{"compound": "Ca4Zn2NiRu3", "space_group": "Cm, #8", "method": "PET-OMat-S (machine-learned potential)", "transverse speed of sound in a polycrystal [km/s]": 2.551, "elastic Debye temperature [K]": 309.4}
{"compound": "Y4Rh4PbSi3", "space_group": "I4mm, #107", "method": "PET-OMat-S (machine-learned potential)", "transverse speed of sound in a polycrystal [km/s]": 2.687, "elastic Debye temperature [K]": 326.9}
{"compound": "Zr6SnSi", "space_group": "Pm-3, #200", "method": "SevenNet-l3i5 (machine-learned potential)", "transverse speed of sound in a polycrystal [km/s]": 2.496, "elastic Debye temperature [K]": 303.2}
{"compound": "Ir2SnPb3", "space_group": "Pn-3m", "method": "PBEsol", "transverse speed of sound in a polycrystal [km/s]": 1.482, "elastic Debye temperature [K]": 174.3}
{"compound": "WN (tungsten mononitride)", "space_group": "Pnma, #62", "method": "PBEsol", "transverse speed of sound in a polycrystal [km/s]": 3.757, "elastic Debye temperature [K]": 576.8}
{"compound": "Li4Sn2Se3STe2", "space_group": "P1, #1", "method": "r2SCAN", "transverse speed of sound in a polycrystal [km/s]": 1.748, "elastic Debye temperature [K]": 192.9}
{"compound": "Sc2Pt2BiSb", "space_group": "P-4m2, #115", "method": "r2SCAN", "transverse speed of sound in a polycrystal [km/s]": 2.293, "elastic Debye temperature [K]": 271.8}
{"compound": "CoAlGe", "space_group": "P4/nmm", "method": "HSE06", "transverse speed of sound in a polycrystal [km/s]": 3.572, "elastic Debye temperature [K]": 487.7}